Calculated properties

Q: What does DFT (r2SCAN) give for interstitial P (P_i) diffusion in molybdenum [Im-3m, no. 229] (at the highest-energy saddle point for 3D diffusion, P coordinated by 6 Mo)?
A: The lower local-mode energy ħω_⊥ of phosphorus transverse to the path (frozen host) is 57 meV and the ħω of P (stiffer of two modes perpendicular to the path, fixed host) is 66 meV.

Task: estimate the DFT (r2SCAN) result for P migration by the interstitial mechanism in Cu [Fm-3m] (at the highest saddle for diffusion in three dimensions, P next to 6 Cu, host Cu displaced off the lattice sites).
Answer: lower local-mode energy ħω_⊥ of phosphorus transverse to the path (frozen host) 35 meV and ħω of P (stiffer of two modes perpendicular to the path, fixed host) 66 meV

Task: estimate the DFT (r2SCAN) result for P at a vacancy trap site in rhodium [Fm-3m, no. 225] (nearest neighbors of P: 12 Rh) (remark: it has a very soft mode at the vacancy, so its vibrations are rough).
Answer: lowest of the three local vibrational mode energies of P (host atoms fixed) 5 meV, energy quantum of the second-highest of the three localised phosphorus vibrations with the host held fixed 5 meV and highest vibrational mode energy ħω of P (host atoms fixed) 5 meV

Task: estimate the DFT (r2SCAN) result for interstitial P (P_i) diffusion in ruthenium aluminide [Pm-3m, no. 221] (highest TS for 3D diffusion, P coordination: 2 Al + 4 Ru, off-lattice host Al).
Answer: lower local-mode energy ħω_⊥ of phosphorus transverse to the path (frozen host) 56 meV and ħω of P (stiffer of two modes perpendicular to the path, fixed host) 67 meV